First-principles data

Formula  Space group  System  Method  Remark  Result
zinc-blende GaP  -  Si on the Ga site paired with O on the P site, charge +1, spin 1/2, about Cs symmetry, nucleus: Si with 1 O at 1.64 Å and 3 P at 2.27 to 2.34 Å, part of the defect, 3.9 Å from the atom with the most spin  HSE06  this charge is never the stable one  Voronoi spin population of the atom 0.020 electrons; local s-channel spin population (PAW-sphere projection) 0.001 electrons; p-orbital spin population in the atom's PAW sphere 0.007 electrons
single bismuth adatom on a bare AlN(10-10) surface  -  -  transition-state theory on rev-vdW-DF2 with r2SCAN+rVV10's prefactor  the same calculation in r2SCAN+rVV10 missed its lab check on barriers; assumes that the spin changes freely along the path  single-path hopping rate in the second most favorable direction at 25 °C 1.2e-11 s⁻¹; single-path hopping rate in the second most favorable direction at 100 °C 7.5e-07 s⁻¹; single-path hopping rate in the second most favorable direction at 250 °C 0.22 s⁻¹; single-path hopping rate in the second most favorable direction at 400 °C 240 s⁻¹
PH3 adsorption on the bare tetragonal-phase SrTiO3(001) slab, TiO2 termination  -  coverage 0.83 per nm², intact  r2SCAN+rVV10  the real surface's reconstruction is left out  adsorbate net charge from Bader analysis 0.08 e; shift in the local vacuum level above the surface upon adsorption -0.48 eV
amorphous In-Ga-Zn-O (In:Ga:Zn = 3:2:1)  -  O atom (of those within 4 Å) whose 1s level changes most at interstitial H (charge -1)  LAK ΔSCF on r2SCAN geometries  not checked against measurements; a learned potential made the glass; some sites aren't minima in HSE06; some sites include a lasting rearrangement of the glass; most sites probably have a lower form  1-sigma scatter of the oxygen 1s core-electron binding energy shift (ΔCEBE) across 32 sites 0.40 eV
o-HfO2 (Pca2_1) anion-doped with S on 6.25% of the anion sublattice  -  stress-free, Hf32O60S4 cell  r2SCAN+rVV10  -  effective coordination number (ECN) of Hf 6.5; mean bond length of hafnium atoms 2.146 angstrom; effective coordination number (ECN) of O 3.4; mean bond length of oxygen atoms 2.139 angstrom; effective coordination number (ECN) of S 3.5; mean bond length of sulfur atoms 2.512 angstrom
Sn replacing Cu at the (112)[1-10] STGB in θ-CuAl2  -  one solute atom per 0.83 nm²  r2SCAN  not checked against measurements  impurity segregation energy at the most favourable site with respect to a substitutional lattice site in bulk CuAl2 (negative = exothermic) -0.45 eV
otherwise clean GaAs(001)-β2(2×4)  -  reaction C2H5* + H* → C2H6(g) (recombinative desorption) at a threefold atom at the trench's edge and the dimer atom that it bears (Ga-C2H5 and As-H), 2.55 nm² cell  rev-vdW-DF2//r2SCAN+rVV10  not checked against measurements; the surface rearranged as it relaxed  overall reaction energy, products separated -0.11 eV; ΔE_rxn (adsorbed products, before desorption) -0.38 eV; energy of desorption of the gaseous product 0.26 eV
amorphous-phase Ga2O3  -  14 non-hydroxyl O atoms (those within 4 Å of the defect) at interstitial H (charge -1; as a hydroxyl; nearest metals Ga at 2.3 Å, Ga at 2.3 Å, Ga at 2.4 Å, Ga at 2.5 Å and Ga at 2.9 Å)  r2SCAN  not checked against measurements; a learned potential made the glass; metals trap two of the electrons; includes a lasting rearrangement of the glass; without the cell's charged background, about 0.2 eV higher per unit of positive charge  average defect-induced change in the initial-state O 1s binding energy of the same atoms 0.04 eV
porous organosilicate glass (SiCOH) with two methyl groups to three Si (modelled as Si27C18O45H54)  -  reaction Si-CH3 + HBr → Si-Br + CH4 of one molecule with one Si-CH3 bond, at one 1.84 Å bond picked as typical, with the attacked Si bonded to 3 O and 1 C, and the leaving C to 3 H and 1 Si at angles of 110°, 111° and 112° to the bond  transition-state theory on r2SCAN+rVV10  not checked against measurements; the glass is a bond-switching model; no tunnelling or back reaction  log10(A/s⁻¹) at 25 °C (ZPE term included in A) 11.6; log10 of the first-order rate constant in s⁻¹ at 400 °C for a molecule adjacent to the bond -1.5; log10 of the rate in s⁻¹, normalized per bond, at the equilibrium gas loading for 1 bar and 400 °C -5.9; log10(A/s⁻¹) at 400 °C (ZPE term included in A) 12.2; log10 of the first-order rate constant in s⁻¹ at 900 °C for a molecule adjacent to the bond 4.5; log10 of the rate in s⁻¹, normalized per bond, at the equilibrium gas loading for 1 bar and 900 °C -0.9
amorphous SnO2  -  reaction Sn-O + HBr → Sn-Br + H-O of one molecule with one Sn-O bond, at one 2.05 Å bond picked as typical, with the attacked Sn bonded to 6 O, and the leaving O to 3 Sn at angles of 102° and 130° to the bond  rev-vdW-DF2 on r2SCAN+rVV10 geometries  not checked against measurements; a learned potential made the glass; other bonds change too; the search is unsure in glasses with a metal; includes a lasting rearrangement of the glass  energy of the molecular precursor state relative to the gas-phase molecule plus the empty glass 5.10 eV
Me-amd overlayer on the mixed Co/Si-terminated (110) face of CoSi2  -  1.62 nm² cell, Me-amd: N,N'-dimethylacetamidinate  r2SCAN+rVV10//rev-vdW-DF2  not checked against measurements; a forced packing, past saturation  mean energy of formation per adspecies at a surface density of 4.3 nm⁻², relative to CH4(g), NH3(g) and H2(g) 4.26 eV; mean energy of formation per adspecies at a surface density of 4.9 nm⁻², relative to CH4(g), NH3(g) and H2(g) 4.81 eV
bilayer of α-In2Se3-type In2Te3 (fourfold side down) on α-In2Se3-type In2Te3 (fourfold side up) with its upper layer shifted 1/6 of the cell's long diagonal from AcBbA AcCbA stacking  -  sites lettered from the bottom, anions in capitals, AcBbA BaAcB is at 1/3  r2SCAN+rVV10  not checked against measurements  energy relative to AcBbA BaAcB stacking 46.99 meV per unit cell; vertical distance between the nearest atomic planes of adjacent layers 3.536 angstrom
bilayer of WSSe (S-W-Se from the bottom) on WSSe (Se-W-S from the bottom) sliding from AbA BcB to AbA CaC stacking  -  at +4% biaxial strain, sites lettered from the bottom, anions in capitals  HSE06-D3(BJ) on r2SCAN+rVV10 geometries  not checked against measurements  change in the vacuum-to-vacuum electric potential difference, top minus bottom 134.3 mV; magnitude of ΔP_2D/2 on switching (out-of-plane dipole per unit area) 0.595 pC/m
hexagonal La2O3  P-3m1  O vacancy paired with Si on the La site, charge 0, spin 1/2, on the O site with 4 La at a mean 2.39 Å, about Cs symmetry, nucleus: Si with 3 O at 1.71 to 1.74 Å, part of the defect, 3.96 Å from the atom with the most spin  DD-PBE0 on HSE06 geometries  this charge is never the stable one; the isotropic part lacks core polarization  A_iso(²⁹Si) -47.6 MHz; anisotropic ²⁹Si hyperfine constant b (A∥ = a + 2b) -2.18 MHz
layered hexagonal (held flat) AlN with Li on 12.5% of the cation sites and Hf on 25% of the cation sites  -  stress-free, one quasi-random Al30Hf12Li6N48 cell  r2SCAN+rVV10  -  effective coordination number (ECN) of N 4.5; mean bond length of nitrogen atoms 2.008 angstrom
(OH + H)/Ge(100)-(2×1) (one pair per dimer, all OH on one side of the row)  -  C atom (in C11H24HfN3; bonded to H, 2 C and Hf; one of 5 alike) of reacted HfCp(NMe2)3 (turned into C11H24HfN3 (with H from the slab, on O)), coverage 0.78 per nm²  r2SCAN ΔSCF on r2SCAN+rVV10 geometries  not checked against measurements; other products may be lower  C 1s XPS chemical shift vs. C bonded to H, 2 C and Hf in the free HfCp(NMe2)3 molecule -0.72 eV; initial-state part of the C 1s shift (relative to C bonded to H, 2 C and Hf in gaseous HfCp(NMe2)3) 0.41 eV; final-state (screening) contribution to the C 1s core-level binding-energy shift relative to C bonded to H, 2 C and Hf in gaseous HfCp(NMe2)3 -1.13 eV
Ga-Zn-O in the amorphous phase (Ga:Zn at. ratio 2:1)  -  O atom (bonded to 3 Ga; 2.70 Å from the defect) at interstitial H (charge -1; as H on metal; nearest metals Ga at 1.6 Å, Zn at 1.8 Å, Ga at 3.0 Å, Ga at 3.1 Å and Ga at 3.2 Å)  HSE06 on r2SCAN geometries  such values missed their lab check; a learned potential made the glass; usually not the lowest form at this charge; includes a lasting rearrangement of the glass  ¹⁷O QCC (C_Q) 7.02 MHz
(111)-cut slab of r-phase (R3) HfO2 with 5 cationic layers and vacuum on both sides  -  indexed on a 5.1 × 5.1 × 5.1 Å cell, with 2 × (O replaced by 2 F) on each face per 44 Å² cell, faces named by its polarization as cut  PBEsol on r2SCAN+rVV10 geometries  not checked against measurements  bulk energy of the parent phase with respect to monoclinic P21/c bulk 192.5 meV per cation
amorphous In-Ga-Zn oxide (In:Ga:Zn = 2:3:1)  -  Ga atom (bonded to 4 O at 1.83 to 1.93 Å) (the lower in coupling of 2 such), defect-free, quenched sample 4  r2SCAN with semicore states  such values missed their lab check; a learned potential made the glass; the sign means little, as η is near 1  NQCC C_Q for Ga-71 -16.4 MHz
polar orthorhombic (Pca21) HfO2 with Sc on 12.5% of the cation sites and compensating vacancies on 3.12% of the O sites  -  (001) film at 0% biaxial strain, one quasi-random Hf28Sc4O62 cell, uniform polarization reversal with the polar and spacer layers swapping roles  r2SCAN+rVV10  this method missed its lab check; real films switch at far lower fields  homogeneous-switching coercive field from the path's steepest slope, forward 11.5 MV/cm; intrinsic switching field from the maximum slope of the energy path, backward 14.2 MV/cm
HfN  Fm-3m  freestanding 2.25-nm-thick (100)-oriented thin film, 10 atomic layers, 300 K, current along [011]  RPBE on rescaled r2SCAN geometries  not checked against measurements  ballistic conductance per unit width for a Fermi level shift of -0.2 eV 28.2 G₀/nm; ballistic conductance per unit width for a Fermi level shift of -0.1 eV 28.6 G₀/nm; ballistic conductance per unit width for a Fermi level shift of +0.1 eV 30.5 G₀/nm; ballistic conductance per unit width for a Fermi level shift of +0.2 eV 30.2 G₀/nm
F-covered amorphous SiO2 (4.1 F atoms/nm²)  -  ligand transfer F* + CCl4 → Cl* + CFCl3, which hands Cl to a top Si atom (originally bonded to 3 O and 1 F), 1.45 nm² cell  HSE06-D3(BJ)//r2SCAN+rVV10 with a ωB97M-V cluster correction  r2SCAN+rVV10 missed its lab check on barriers; a higher saddle may lie on the way; one patch of a glass that a learned potential made; the saddle covers only part of the step; the saddle may be that of another motion; the surface is metastable, as it has a lower form  energy barrier from the adsorbed state 2.50 eV; transition-state energy vs. reactants at infinite separation 1.94 eV; activation energy of the reverse reaction, measured from the adsorbed products 1.83 eV; largest cumulative energy rise from any state to a later one on the reaction and desorption pathway 2.50 eV
Mo  Im-3m  H-H pair (interstitial H), 108-site supercell, 1.87 Å apart, sharing 2 host neighbours, each H beside 4 Mo  r2SCAN  -  excess relaxation volume of the pair over the two separated defects combined 0.0 Å^3; max. displacement of a matrix atom 0.11 angstrom; Bader charge on H -0.50 e; nearest H–Mo separation 1.81 angstrom
uncoated rutile-phase TiO2(110)  -  ordered monolayer of the phosphonic acid C4H11O3P (R-PO(OH)2 → RPO3H* + H*, R = butyl, H* on a surface anion), 5.23 molecules per nm², 2 per cell  BEEF-vdW on rev-vdW-DF2 geometries  this kind of calculation missed its lab check; sensitive to the slab's thickness; such changes were mostly too negative; not every molecule is bonded to the surface; protons moved, so the layer isn't quite the equation's product  surface-dipole contribution to the work function change on coating (vacuum-level step, no band bending) -1.59 eV
wurtzite GaN  P63mc  B on Ga's site next to Fe on Ga's site, charge 0, C1 symmetry, local vibrational mode: the 2nd highest of 7  r2SCAN  may lie within the host's longitudinal optical band  harm. freq. 757 1/cm; mode wavenumber in the harmonic approximation (defect B as B-10 rather than B-11) 771 1/cm
monoclinic ZrO2  P21/c  Ti on Zr's site next to a vacancy of O, charge +1, spin 1/2, on the O site with 3 Zr at a mean 2.09 Å, about C1 symmetry, nucleus: O with 2 Zr at 2.00 to 2.12 Å and 1 Ti at 2.11 Å, 2.11 Å from the atom with the most spin  r2SCAN on HSE06 geometries  in a test radical the isotropic part was over 25% off the all-electron value  isotropic hyperfine interaction with the oxygen-17 nucleus 2.05 MHz; uniaxial hyperfine constant b of the oxygen-17 nucleus (A∥ = a + 2b) -2.33 MHz
fcc Al symmetric tilt Σ5 (210)/[001] GB with H solute  -  most stable interstitial site, one solute atom per 0.89 nm²  r2SCAN  this method missed its lab check  E_seg relative to an interstitial site in bulk Al (negative if bound) -0.36 eV
vacancy on the Ga site near the interface of HfO2 and GaN (0001)  -  6.1 Å into the GaN from interface 1, the Ga face, (0001), of GaN against HfO2, at a site bonded to 4 N  HSE06  one site in one model; this method missed its lab check  vertical charge transition level above the GaN VBM (charge 0 → -1) 1.92 eV; energy gained by relaxing the defect in charge state -1 from the geometry of charge state 0 0.53 eV; vertical charge transition level above the GaN VBM (charge -1 → 0) 0.86 eV; energy gained by relaxing the defect in charge state 0 from the geometry of charge state -1 0.53 eV; ΔQ between the relaxed geometries of charge states 0 and -1 1.9 amu^½ Å
Si  Fd-3m  Re dopant on the Si lattice site at the Shockley partial with 90° between its line and Burgers vector, Burgers vector 1/6⟨112⟩, line along ⟨110⟩, glide plane (111), core structure: glide set, with the double-period reconstruction, one defect per 15.4 Å of line  HSE06 on r2SCAN geometries  the same calculation in r2SCAN missed its lab check  binding energy to the dislocation in charge state -1 (positive = attractive) 1.09 eV; binding energy to the dislocation in charge state 0 (positive = attractive) 0.94 eV
ZnO  P63mc  substitutional Na on the Zn site at a pure-edge threading dislocation (b = a), Burgers vector 1/3⟨11-20⟩, line along [0001], glide plane (1-100), core structure: 8 ring, one defect per 10.4 Å of line  HSE06 on r2SCAN geometries  not checked against measurements  lowest-formation-energy charge state in the dislocation core, E_F at midgap -1 e; most stable charge state in the bulk with the Fermi level at mid-gap -1 e; Fermi level above the bulk VBM at which the defect at the core changes between charge states 0 and -1 0.66 eV
amorphous In-Ga-Zn-O (In:Ga:Zn = 4:1:1)  -  In atom (bonded to 5 O and 1 H; to 6 O without the defect; 1.84 Å from the defect) at an O vacancy with one H 4.2 Å away (charge -1; as H on metal; the missing O was bonded to 1 In and 2 Ga; the metals nearest to the vacant site are Zn at 1.7 Å, In at 1.8 Å, In at 2.3 Å, In at 2.4 Å and Ga at 3.5 Å)  HSE06 on r2SCAN geometries  such values missed their lab check, which had only other elements; a learned potential made the glass; metals trap two of the electrons, and in HSE06 such forms are almost never as stable as charge +1  QCC C_Q for In-115 -59 MHz
HI* to H* + I* step over Si-terminated tetragonal WSi2(112) pre-covered by I at 6.4 per nm²  -  1.24 nm² cell  RPBE//rev-vdW-DF2  not checked against measurements; the surface itself rearranges  energy of reaction with all species adsorbed separately -0.22 eV